formula, space group, system, functional, remark, semilocal electron affinity [eV], semilocal ionisation energy [eV]
Bi4O4Se3, "Amm2, No. 38", (010) facet, r2SCAN+rVV10, a learned potential puts a cut that couldn't be used 0.09 J/m² lower, 3.30, 4.22
GeSb2Te4, "R3m, No. 160", (0001) facet, r2SCAN+rVV10, from the mean of two unlike faces, 4.49, 4.57
TiV2O4, "Fd-3m, No. 227", (100) facet, r2SCAN+rVV10, about 1.1 eV more on a face of like energy, 2.56, 3.37
perovskite LaYO3, -, (100) facet, r2SCAN+rVV10, about 0.3 eV more on a face of like energy, 0.81, 5.79
Zn2NCl, Pna21, (110) surface, r2SCAN+rVV10, from the mean of two faces 0.9 eV apart, 4.07, 6.57
ZnSiF6, R-3, (01-12) surface, r2SCAN+rVV10, -, 3.70, 10.52
LiNO2·H2O, P21/c, (100) surface, r2SCAN+rVV10, -, 3.31, 6.53
KAlTe2, "I4/mcm, No. 140", (110) facet, r2SCAN+rVV10, about 2.2 eV more on a face of like energy, 1.32, 3.42
MgCd2Te3, "Cc, No. 9", (010) facet, r2SCAN+rVV10, -, 3.98, 5.77
Na2Ti3O7, P21/m, (100) surface, r2SCAN+rVV10, -, 1.83, 5.41
Al2Si2O7, P21/c, (100) surface, r2SCAN+rVV10, -, 3.15, 9.10
clinobarylite (BaBe2Si2O7), -, (010) facet, r2SCAN+rVV10, about 0.6 eV less on a face of like energy, 0.28, 6.93
ZnAl4As4Se, "R3m, No. 160", (11-20) facet, r2SCAN+rVV10, -, 3.75, 5.53
TlDyTe4, "P4/nbm, No. 125", (001) facet, r2SCAN+rVV10, 4f levels left out, 3.25, 3.47
Al2Te3, "R-3c, No. 167", (0001) facet, r2SCAN+rVV10, -, 4.99, 5.55
orthorhombic PrVO3, -, (121) facet, r2SCAN+rVV10, 4f levels left out, 3.32, 3.78